Computed values

alpha-Al2O3, Ta in an interstitial position, charge state -1, total spin 1, approximate point group C1 | r2SCAN on HSE06 geometries (remark: this charge is never the stable one; the ground state is unsure) | total spin population on the Al atoms: 0.27 electrons | total spin population on the O atoms: 0.52 electrons | total spin population on the Ta atoms: 1.21 electrons
AlN, pair made of a B substitutional on Al and a B substitutional on Al, +1 charge state, S = 1/2, symmetry close to C1 | DD-PBE0 on HSE06 geometries | total spin population on the Al atoms: 0.01 electrons | total spin population on the B atoms: -0.01 electrons | total spin population on the N atoms: 0.99 electrons